Simulation summary

- Ag–Pt pair (neutral atoms, isolated), lowest state found, referenced to the free atoms: scalar-relativistic r²SCAN (remark: not checked against measurements; lacks spin-orbit coupling, which matters here) energy relative to the separated atoms at R = 1.1 Å 177.7 eV, energy relative to the separated atoms at R = 1.2 Å 114.5 eV, energy relative to the separated atoms at R = 1.3 Å 73.42 eV, energy relative to the separated atoms at R = 1.4 Å 46.62 eV, energy relative to the separated atoms at R = 1.5 Å 29.23 eV, energy relative to the separated atoms at R = 1.6 Å 17.89 eV
- gaseous IrF3(OH)⁻, triplet, anion of: trifluoro(hydroxo)iridium: ωB97X-D3(BJ) zero point energy (ZPE) 0.529 eV, lowest harmonic frequency 135 1/cm, maximum harmonic vibrational wavenumber 3812 1/cm
- a-InGaZnO4 (cooling rate 3 K/ps), O atom (bonded to 1 In and 2 Ga; 2.50 Å from the defect) at an O vacancy holding two H (charge 0; as two H on metals; the missing O was bonded to 1 In, 1 Ga and 1 Zn; nearest metals Zn at 2.1 Å, In at 2.1 Å, Zn at 2.7 Å, Ga at 3.0 Å and Ga at 3.1 Å): r²SCAN (remark: not checked against measurements; a learned potential made the glass; with the core hole its sign may differ) O 1s binding energy shift in the initial-state approximation, relative to the O mean in the pristine film 0.13 eV, initial-state ΔBE(O 1s) vs. the same atom without the defect -0.13 eV
- amorphous HfO2 with 6.7 OH per nm², reaction OH* + HexSH → C6H13S* + H2O (HexSH = hexanethiol), 1.19 nm² cell, gas at 10 Pa: transition-state theory on HSE06-D3(BJ)//r²SCAN+rVV10 (remark: not checked against measurements; one patch of a glass that a learned potential made) Ea for desorption of the gaseous product (Arrhenius, 250 °C) 0.65 eV, log10 of the rate coefficient for desorption of the gaseous product in s⁻¹ at 250 °C 10.2